ωB97M-V/SMD//B3LYP-D4 gives the aqueous oxidation of the Si-As bond of SiH2(OH)-AsH2 (a cluster model of arsenic-doped silicon) by peracetic acid (3 further explicit waters, etchant at 1 mol/L, multistep oxidation) (remark: this method missed its lab check) a complexation free energy at 25 °C (reactant complex minus separated reactants) of 18.9 kJ/mol, a Gibbs energy of the first transition state relative to the separated reactants (As-O forms and O-O breaks, 25 °C) of 93.5 kJ/mol, a Gibbs energy of the first intermediate relative to the separated reactants (with the bond whole after the oxidant has split, 25 °C) of -235.9 kJ/mol, a free energy of the second transition state (formation of the Si–O bond) relative to the isolated reactants at 25 °C of -221.1 kJ/mol, a Gibbs energy of the second intermediate relative to the separated reactants (adduct after the oxidant has split, 25 °C) of -251.5 kJ/mol and a ΔG‡ for Si-As bond cleavage via TS3 measured from the separated reactants at 25 °C of -235.8 kJ/mol.

r²SCAN predicts that Ir (space group Fm-3m) (under a constant hydrostatic pressure of 4 GPa, in tension along [111], other stresses relaxed, stress and strain counted from the hydrostatic state) (remark: past the first instability in r2SCAN) has a transverse strain ε_[1-10] under an applied tensile strain of 10% of -1.5 %, a transverse strain ε_[1-10] under an applied tensile strain of 12.5% of -1.9 %, a transverse strain ε_[1-10] under an applied tensile strain of 15% of -2.2 %, a transverse strain ε_[1-10] under an applied tensile strain of 17.5% of -2.6 %, a transverse strain ε_[1-10] under an applied tensile strain of 20% of -2.9 % and a transverse strain ε_[1-10] under an applied tensile strain of 22.5% of -3.1 %.